Relaxed structures from a DFT study of interstitial H near the interface of HfO2 on GaN(0001)

They can include metastable forms and reference structures, such as a clean host or a free molecule. Learned potentials proposed many of the starting structures, and made any amorphous part.

A periodic cell (Ga150H9Hf72N150O146, charge +1), relaxed in HSE06:
527
Lattice="11.037 11.47 0 -11.92 11.47 0 0.3635 -0.1144 23.3649" pbc="T T T"
N 0.575 1.629 0.139
N -2.554 2.62 0.052
N 2.56 4.011 0.133
N -0.538 4.754 0.136
N -6.604 6.415 0.141
N 4.888 6.406 0.123
N -1.214 7.883 0.103
N -10.492 10.274 0.107
N 1.001 10.274 0.119
N -5.198 11.907 0.079
N 6.282 11.901 0.085
N -2.972 14.081 0.092
N -6.153 14.89 0.092
N 5.344 14.873 0.055
N 2.125 15.467 0.109
N -1.667 19.357 0.086
N 1.859 7.059 0.191
N 7.008 8.645 0.212
N -4.481 8.652 0.21
N -7.321 9.361 0.221
N 4.173 9.361 0.219
N 0.137 13.076 0.185
N -0.942 16.2 0.155
N 1.386 18.507 0.154
N -3.478 5.662 0.274
N -2.146 10.943 0.33
N 9.335 10.946 0.31
N -8.269 12.478 0.317
N -3.909 17.116 0.273
N 3.233 12.467 0.373
Ga 4.363 4.601 0.743
Ga 0.567 8.45 0.727
Ga -2.653 9.09 0.721
Ga 3.93 16.054 0.722
Ga 0.107 19.917 0.706
Ga -3.096 20.566 0.72
Ga -0.776 2.938 0.778
Ga -3.924 3.807 0.775
Ga 1.241 5.295 0.805
Ga -1.657 6.129 0.843
Ga 5.842 10.088 0.847
Ga -8.691 10.622 0.757
Ga 2.808 10.613 0.774
Ga -3.433 12.327 0.803
Ga 8.044 12.334 0.784
Ga -6.537 13.125 0.847
Ga -1.185 14.389 0.833
Ga -4.378 15.273 0.792
Ga 0.816 16.739 0.813
Ga -2.085 17.591 0.826
Ga 3.574 7.639 0.921
Ga -5.636 10.095 0.854
Ga 4.959 13.114 0.865
Ga -9.683 13.704 0.893
Ga 1.812 13.687 0.903
Ga 3.091 19.091 0.92
Ga -4.848 6.879 0.958
Ga -11.816 11.424 0.964
Ga -0.331 11.403 0.992
Ga -5.284 18.34 0.956
N -3.904 3.828 2.748
N 4.44 4.59 2.734
N 0.515 8.407 2.721
N -2.596 9.146 2.722
N -8.749 10.684 2.747
N 8.03 12.244 2.747
N 4.003 16.054 2.716
N 0.07 19.875 2.706
N -3.035 20.617 2.72
N -0.803 3.016 2.765
N 1.349 5.331 2.768
N -1.705 6.115 2.789
N 3.585 7.633 2.842
N -5.655 9.988 2.799
N 5.83 9.985 2.8
N 2.734 10.677 2.764
N -3.454 12.242 2.761
N -6.547 13.023 2.784
N 4.943 13.024 2.797
N -9.653 13.739 2.824
N 1.828 13.739 2.835
N -1.244 14.48 2.796
N -4.348 15.293 2.761
N 0.914 16.796 2.77
N -2.144 17.581 2.78
N 3.13 19.104 2.834
N -4.816 6.869 2.856
N -11.852 11.434 2.863
N -0.373 11.426 2.886
N -5.254 18.334 2.856
Ga -2.573 2.547 3.403
Ga 2.69 4.072 3.407
Ga -0.398 4.809 3.413
Ga -3.461 5.597 3.434
Ga 4.891 6.344 3.448
Ga 1.799 7.115 3.41
Ga -1.253 7.907 3.389
Ga -4.345 8.678 3.415
Ga 7.134 8.675 3.415
Ga -7.426 9.434 3.406
Ga 4.063 9.431 3.418
Ga -10.501 10.156 3.414
Ga 0.986 10.152 3.433
Ga -2.167 10.92 3.415
Ga 9.313 10.925 3.404
Ga -5.215 11.759 3.429
Ga 6.275 11.754 3.426
Ga -8.313 12.464 3.407
Ga 3.173 12.459 3.407
Ga -3.021 14.015 3.419
Ga -6.13 14.814 3.398
Ga 5.359 14.815 3.394
Ga 2.256 15.538 3.407
Ga -0.838 16.28 3.417
Ga -3.901 17.066 3.438
Ga 4.445 17.813 3.432
Ga 1.347 18.585 3.408
Ga -1.698 19.375 3.384
Ga 0.499 1.765 3.454
Ga 0.065 13.227 3.469
N 5.367 14.784 5.348
N 0.499 1.765 5.397
N -2.575 2.531 5.368
N 2.705 4.064 5.367
N -0.386 4.82 5.377
N -3.464 5.597 5.382
N 4.912 6.352 5.389
N 1.817 7.113 5.373
N -1.26 7.89 5.356
N 7.133 8.648 5.372
N -4.344 8.653 5.369
N -7.433 9.408 5.361
N 4.052 9.409 5.371
N 0.959 10.163 5.384
N -2.151 10.929 5.368
N 9.328 10.928 5.36
N -5.221 11.716 5.371
N 6.265 11.712 5.369
N -8.317 12.463 5.359
N 3.166 12.462 5.358
N 0.058 13.235 5.407
N -3.023 14.002 5.381
N -6.119 14.782 5.354
N 2.267 15.538 5.364
N -0.83 16.289 5.379
N -3.91 17.063 5.389
N 4.471 17.826 5.375
N 1.369 18.583 5.367
N -1.705 19.357 5.354
N 0.512 21.632 5.371
Ga 2.276 2.271 5.988
Ga -0.817 3.045 6.031
Ga 4.47 4.572 6.005
Ga 1.379 5.332 6.018
Ga -1.695 6.109 6.011
Ga -4.797 6.873 6.006
Ga 6.677 6.872 6.02
Ga 3.586 7.631 6.008
Ga 0.496 8.385 6.019
Ga -2.583 9.151 6.024
Ga 8.892 9.153 6.021
Ga -5.669 9.923 5.995
Ga 5.813 9.924 6.005
Ga -8.758 10.677 5.993
Ga 2.728 10.677 6.002
Ga -0.38 11.438 5.998
Ga 11.095 11.439 5.992
Ga -3.456 12.209 6.012
Ga 8.025 12.211 6.009
Ga -6.55 12.988 5.98
Ga 4.935 12.984 5.969
Ga 1.839 13.74 5.982
Ga -1.261 14.513 6.036
Ga -4.353 15.275 6.007
Ga 7.137 15.278 5.994
Ga 4.036 16.044 5.99
Ga 0.935 16.801 6.009
Ga -2.142 17.576 6.013
Ga 3.14 19.099 5.994
Ga 0.05 19.855 6.015
N 2.281 2.257 7.938
N -5.674 9.905 7.944
N -8.763 10.664 7.941
N 2.723 10.672 7.949
N 11.095 11.445 7.947
N -6.537 12.965 7.924
N 4.946 12.961 7.909
N 1.842 13.735 7.926
N 7.147 15.268 7.946
N 4.049 16.037 7.931
N -0.805 3.044 8.004
N 4.478 4.563 7.95
N 1.385 5.326 7.985
N -1.698 6.103 7.973
N -4.799 6.87 7.968
N 6.668 6.867 7.984
N 3.588 7.624 7.968
N 0.486 8.382 7.974
N -2.582 9.15 7.982
N 8.891 9.152 7.981
N 5.807 9.91 7.954
N -0.378 11.45 7.95
N -3.451 12.188 7.965
N 8.03 12.19 7.964
N -1.253 14.512 8.01
N -4.35 15.261 7.964
N 0.937 16.794 7.977
N -2.149 17.565 7.976
N 3.138 19.085 7.956
N 0.043 19.845 7.976
Ga -8.3 12.453 8.539
Ga 3.181 12.465 8.536
Ga 5.368 14.74 8.527
Ga 2.291 15.511 8.542
Ga 0.528 1.742 8.591
Ga 2.723 4.035 8.576
Ga -0.382 4.846 8.641
Ga -3.468 5.593 8.581
Ga 4.895 6.341 8.62
Ga 1.825 7.123 8.604
Ga -4.348 8.656 8.627
Ga 7.124 8.657 8.636
Ga -7.432 9.396 8.582
Ga 4.051 9.404 8.605
Ga 0.946 10.177 8.566
Ga -2.118 10.922 8.631
Ga 9.354 10.923 8.638
Ga -5.226 11.678 8.573
Ga 6.254 11.683 8.584
Ga 0.095 13.216 8.59
Ga -3.033 13.969 8.581
Ga 8.454 13.971 8.576
Ga -6.131 14.747 8.568
Ga -0.829 16.311 8.636
Ga -3.923 17.059 8.587
Ga 4.468 17.818 8.588
Ga 1.378 18.581 8.598
Ga -1.73 19.344 8.64
Ga 0.497 21.644 8.561
Ga -1.276 7.877 8.652
N 2.742 3.993 10.52
N -3.489 5.582 10.534
N -7.44 9.385 10.536
N 0.944 10.19 10.501
N -5.213 11.65 10.518
N 6.265 11.666 10.531
N -8.267 12.43 10.469
N 3.205 12.47 10.46
N 8.454 13.946 10.546
N -6.138 14.727 10.509
N 5.377 14.717 10.451
N 2.331 15.496 10.481
N -3.948 17.043 10.538
N 0.491 21.645 10.502
N 0.552 1.742 10.569
N -0.383 4.852 10.645
N 4.864 6.325 10.592
N 1.809 7.127 10.562
N -1.283 7.871 10.617
N -4.356 8.663 10.582
N 7.114 8.664 10.591
N 4.044 9.411 10.563
N -2.089 10.923 10.594
N 9.379 10.924 10.607
N 0.13 13.227 10.564
N -3.036 13.942 10.555
N -0.82 16.315 10.649
N 4.446 17.81 10.557
N 1.358 18.567 10.585
N -1.739 19.334 10.6
Ga 7.11 15.246 11.035
Ga -0.806 3.026 11.062
Ga 1.46 5.292 11.145
Ga -4.804 6.878 11.132
Ga 6.655 6.881 11.136
Ga 0.485 8.439 11.129
Ga -8.77 10.668 11.076
Ga 2.714 10.709 11.085
Ga -3.47 12.118 11.147
Ga -6.511 12.937 11.142
Ga -9.56 13.678 11.121
Ga 1.934 13.728 11.123
Ga -1.247 14.483 11.061
Ga -4.382 15.242 11.051
Ga 4.095 15.986 11.118
Ga 1.025 16.728 11.121
Ga 0.022 19.89 11.103
Ga 4.467 4.514 11.228
Ga 3.565 7.649 11.211
Ga -5.703 9.917 11.247
Ga -0.33 11.44 11.247
Ga 8.005 12.138 11.163
Ga 4.958 12.955 11.153
Ga 3.127 19.101 11.179
Ga -1.771 6.113 11.314
Ga 8.876 9.147 11.338
Ga -2.592 9.151 11.334
Ga 5.783 9.938 11.279
Ga 11.138 11.432 11.258
Ga -2.228 17.577 11.296
O -0.897 2.789 12.92
O 2.045 5.378 12.887
H -2.64 9.248 12.891
H 8.864 9.241 12.894
O -8.897 10.801 12.899
O 2.522 11.018 12.872
O -1.317 14.224 12.904
O -4.407 15.13 12.928
O 7.069 15.148 12.9
O 1.618 16.695 12.939
O -5.042 6.859 12.983
O 6.409 6.875 12.986
O 0.675 8.611 13.003
O -6.452 12.677 12.958
O 4.917 12.757 12.954
O -9.413 13.462 13.002
O 2.074 13.861 13.027
O 4.387 15.703 12.951
O 0.171 20.03 12.99
O -2.209 6.215 13.108
O 3.443 7.904 13.099
O -5.833 9.888 13.117
O 5.718 9.932 13.148
O -11.535 11.517 13.139
O -0.088 11.539 13.116
O -3.588 12.029 13.071
O 7.878 12.095 13.092
O -7.208 15.699 13.072
O -2.676 17.694 13.073
O 2.958 19.279 13.072
Hf 1.604 7.02 13.881
Hf -3.1 13.893 13.871
Hf 8.36 13.94 13.91
Hf 1.1 18.457 13.882
Hf 0.681 1.983 13.973
Hf -7.968 12.234 14.04
Hf 0.263 13.378 13.974
Hf -5.476 16.571 14.044
Hf -4.987 5.085 14.088
Hf -6.331 7.978 14.168
Hf 5.182 8.086 14.214
Hf 3.489 12.29 14.166
Hf -10.327 10.123 14.294
Hf 1.257 10.18 14.343
Hf 2.917 15.778 14.327
Hf -4.605 11.024 14.562
Hf 6.949 11.091 14.643
O 4.302 17.485 14.631
O -0.005 5.992 14.719
O 4.805 6.142 14.719
O -0.482 17.419 14.696
Hf 3.635 4.361 14.823
O 1.581 3.564 14.865
Hf -1.995 6.12 15.029
O -4.663 8.959 14.974
O 6.881 8.986 15.034
O -2.835 15.51 15.011
Hf -2.489 17.628 15.006
O -2.626 4.128 15.066
O 3.113 10.463 15.181
O 1.441 12.262 15.151
O 1.045 14.85 15.222
O -1.108 1.881 15.333
O -8.627 10.65 15.311
O -1.473 13.264 15.33
O 1.982 17.334 15.416
O 2.473 5.991 15.462
O 1.474 8.306 15.528
O -6.334 11.741 15.511
O 5.15 11.866 15.543
O -10.573 12.381 15.528
O -4.206 13.162 15.482
O 7.288 13.176 15.514
O -8.052 13.714 15.534
O 3.543 13.999 15.467
O 1.032 19.705 15.463
O -4.017 6.345 15.645
O -6.27 15.441 15.625
O -4.482 17.52 15.586
O -0.175 10.154 15.764
O 5.597 15.552 15.787
O -0.654 21.511 15.76
O -2.947 10.653 15.866
O 8.62 10.785 15.852
O -7.245 8.405 16.069
O 4.321 8.431 16.158
O -2.246 19.364 16.208
Hf 0.796 4.857 16.256
O -1.751 7.857 16.308
Hf 0.241 16.381 16.336
Hf -3.589 8.846 16.623
Hf 7.967 9.02 16.69
Hf -1.192 11.657 16.652
Hf 10.624 11.74 16.659
Hf -5.966 13.617 16.673
Hf 5.58 13.671 16.703
O -1.303 5.043 16.848
Hf -2.056 3.06 16.899
Hf -7.318 10.379 16.852
Hf 4.242 10.429 16.864
Hf -2.595 14.595 16.86
O -1.99 16.726 16.875
O 2.683 4.209 17.045
Hf 3.006 7.191 17.036
Hf 2.485 18.588 16.983
Hf -9.475 13.556 17.123
Hf 2.083 13.677 17.053
Hf 0.056 8.607 17.16
O -5.236 10.063 17.156
O 6.283 10.212 17.157
Hf -0.469 20.013 17.169
O 0.25 3.188 17.268
O 4.197 17.319 17.291
Hf -4.815 5.378 17.37
O 4.654 5.887 17.355
O -4.487 14.965 17.416
O 1.959 15.806 17.398
O 0.719 6.499 17.506
O 0.384 12.682 17.535
Hf -5.256 16.996 17.48
O 0.289 18.044 17.493
O 7.131 14.904 17.589
O -0.599 15.07 17.619
O 3.104 11.988 17.72
O -8.353 11.9 17.813
O 7.014 7.524 17.868
O 2.049 8.884 17.924
O 1.581 20.354 17.869
O 1.021 0.93 18.019
O -4.874 7.518 17.989
H -5.759 7.898 17.994
O -2.153 12.908 17.994
O 9.479 12.887 18.027
O -0.857 10.228 18.146
O 3.974 14.302 18.122
O -7.546 14.182 18.193
O -1.279 21.639 18.151
O -5.777 12.319 18.311
O 5.656 12.387 18.349
O -3.031 6.114 18.518
Hf -1.065 5.846 18.733
O -3.267 9.44 18.676
O 8.22 9.614 18.708
Hf 3.782 4.661 18.799
O -7.023 9.718 18.822
Hf 3.392 16.212 18.794
O 4.441 9.859 18.854
Hf -1.597 17.041 18.866
O -3.569 17.208 18.888
O 2.64 18.197 19.044
O 3.011 6.646 19.087
O -0.773 7.805 19.136
Hf -5.065 10.515 19.148
O -1.564 19.075 19.1
Hf 0.076 2.307 19.209
Hf 6.4 10.577 19.191
Hf -0.421 13.712 19.191
O 5.461 16.332 19.24
O 2.007 3.22 19.335
O 1.642 14.164 19.335
O -6.116 16.239 19.262
O -1.283 3.902 19.397
Hf 3.893 12.599 19.631
Hf -8.641 8.898 19.717
Hf -7.537 12.527 19.668
O -1.876 15.163 19.67
Hf -3.967 19.081 19.713
Hf 2.876 8.947 19.757
Hf -3.599 7.571 19.863
Hf -1.786 10.413 19.925
Hf 9.7 10.523 19.923
O -0.514 12.005 20.3
O -0.114 0.632 20.416
O 6.48 8.91 20.436
O 2.37 10.746 20.366
O -3.515 11.577 20.392
O 7.932 11.665 20.421
O -5.039 8.895 20.48
O -8.995 10.697 20.457
O -6.135 11.465 20.729
O 5.139 13.963 20.689
O 5.3 11.533 20.757
O -6.34 13.906 20.753
O 0.941 16.572 20.769
O 0.917 19.315 20.841
O -1.564 6.011 20.906
O 1.453 7.979 20.948
O 3.484 16.166 20.943
O 3.837 4.691 20.963
O -2.394 8.692 21.007
O -2.837 20.26 21
O 1.227 5.285 21.102
O -7.485 7.9 21.126
O 4.064 7.94 21.098
O -9.073 13.04 21.138
O -1.846 17.364 21.076
O -0.659 21.323 21.122
O 0.1 2.927 21.249
O -4.609 6.434 21.229
O 7.543 14.93 21.2
Hf -5.76 15.837 21.173
Hf 5.701 15.852 21.156
O -5.027 17.915 21.174
Hf -0.538 7.824 21.314
O -0.303 9.856 21.261
O 2.534 12.96 21.343
O -0.265 14.302 21.297
O -3.988 14.857 21.282
Hf -1.076 19.3 21.29
Hf 1.674 14.797 21.438
Hf 2.064 3.443 21.471
Hf 2.705 6.471 21.507
Hf -4.762 12.765 21.483
Hf 6.685 12.809 21.504
Hf 2.204 17.887 21.465
Hf -1.497 4.042 21.571
Hf -10.455 11.419 21.592
Hf 1.01 11.422 21.623
Hf -1.925 15.391 21.701
Hf -5.753 8.037 22.129
Hf 5.818 8.018 22.067
H -3.66 17.238 22.648
H -3.239 5.786 22.652
H -1.682 10.84 22.686
H 9.778 10.85 22.664
H -7.937 12.471 22.668
H 3.539 12.456 22.721
